Formula, System, Theory, Remark, Thermochemical reaction threshold ΔE(0 K) [eV]
the gas-phase dissociative electron attachment e⁻ + RhOI → RhI + O⁻, -, CCSD(T)//ωB97X-D3(BJ), not checked against measurements; some of this molecule's thresholds have a large triples correction, 2.47
"dissociative (e,2e) ionization of gas-phase FeH2(CO)2 to CO⁺ and neutral FeH2(CO)", -, r2SCAN-D4//ωB97X-D3(BJ), not checked against measurements; a ground state's spin is unsure, 15.88
gas-phase dissociative electron attachment e⁻ + SiMe3(StBu) → SiMe2(StBu)⁻ + CH3, -, ωB97M-V//ωB97X-D3(BJ), not checked against measurements, 2.41
"dissociative electron ionisation of an isolated SeOBr molecule into SeO⁺, atomic bromine and 2 outgoing electrons", -, CCSD(T)//ωB97X-D3(BJ), not checked against measurements, 11.60
reaction GeF3Br(g) + e⁻ → GeF2Br⁻(g) + F(g), -, B2GP-PLYP-D3(BJ)//ωB97X-D3(BJ), not checked against measurements, 1.39
dissociative electron attachment to gas-phase Al(OAc)3 forming OAc⁻ and Al(OAc)2, -, ωB97M-V//ωB97X-D3(BJ), not checked against measurements, 2.97
dissociative electron attachment to gas-phase NiCl(NH2) forming NH2⁻ and NiCl, -, B2GP-PLYP-D3(BJ)//ωB97X-D3(BJ), not checked against measurements; spin-contaminated; an electronic state is unsure, 2.96
the gas-phase ion-pair formation e⁻ + RuOCl → RuO⁺ + Cl⁻ + e⁻, -, ωB97M-V//ωB97X-D3(BJ), not checked against measurements; a ground state's spin is unsure, 8.41
electron-induced heterolytic cleavage TiOI2 → TiOI⁺ + I⁻ in the gas phase, -, B2GP-PLYP-D3(BJ)//ωB97X-D3(BJ), not checked against measurements, 8.02
gas-phase dissociative ionization e⁻ + MoCpMe2 → MoCpMe⁺ + CH3 + 2 e⁻, -, ωB97M-V//ωB97X-D3(BJ), not checked against measurements; a ground state's spin is unsure, 8.52
"dissociative electron ionisation of an isolated RhOF molecule into RhF⁺, atomic oxygen and 2 outgoing electrons", -, B2GP-PLYP-D3(BJ)//ωB97X-D3(BJ), not checked against measurements, 13.50
gas-phase ion-pair formation e⁻ + GaH3(PMe3) → GaH2(PMe3)⁺ + H⁻ + e⁻, -, B2GP-PLYP-D3(BJ)//ωB97X-D3(BJ), not checked against measurements, 8.05
the gas-phase dissociative ionization e⁻ + GaCp → Ga⁺ + Cp + 2 e⁻, -, CCSD(T)//ωB97X-D3(BJ), not checked against measurements, 9.64
the gas-phase dissociative electron attachment e⁻ + HfF3(OH) → HfF3 + OH⁻, -, ωB97M-V//ωB97X-D3(BJ), not checked against measurements, 4.10
the gas-phase dissociative electron attachment e⁻ + C4H2 → CHCC⁻ + CH, parent molecule: butadiyne, PBE0-D3(BJ)//ωB97X-D3(BJ), not checked against measurements; a ground state's spin is unsure, 6.81
gas-phase dissociative electron attachment e⁻ + 1-C4F8 → CF3CFCFCF2 + F⁻, parent molecule: octafluoro-1-butene, r2SCAN-D4//ωB97X-D3(BJ), not checked against measurements, 1.01
electron-induced heterolytic cleavage GaOF → GaO⁺ + F⁻ in the gas phase, -, PBE0-D3(BJ)//ωB97X-D3(BJ), not checked against measurements, 11.05
"dissociative electron ionisation of an isolated GeClBr2 molecule into GeBr2⁺, atomic chlorine and 2 outgoing electrons", -, r2SCAN-D4//ωB97X-D3(BJ), not checked against measurements, 11.72
gas-phase dissociative electron attachment e⁻ + Et2S → CH3CH2SCH2⁻ + CH3, parent molecule: diethyl sulfide, PBE0-D3(BJ)//ωB97X-D3(BJ), not checked against measurements, 2.87
"NH2⁻ formation from gaseous InH(NH2) by electron-induced ion-pair dissociation, leaving InH⁺", -, CCSD(T)//ωB97X-D3(BJ), not checked against measurements, 8.92
Br⁺ fragment ion production via e⁻ + NCl2Br → NCl2 + Br⁺ + 2e⁻ in the gas phase, -, CCSD(T)//ωB97X-D3(BJ), not checked against measurements, 12.72
gas-phase dissociative electron attachment e⁻ + SnCl2(NEtMe) → SnCl2 + NEtMe⁻, -, r2SCAN-D4//ωB97X-D3(BJ), not checked against measurements, 0.58
gas-phase dipolar dissociation e⁻ + Ru(NH2) → Ru⁺ + NH2⁻ + e⁻, -, ωB97M-V//ωB97X-D3(BJ), not checked against measurements; an atom's spin-orbit lowering may be too small, 9.03
gas-phase dissociative ionization e⁻ + Zr(NH2)2(NMe2)2 → Zr(NH2)2(NMe2) + NMe2⁺ + 2 e⁻, -, ωB97M-V//ωB97X-D3(BJ), "not checked against measurements; a ground state's spin is unsure; the ion is taken intact, though it has a lower isomer", 12.55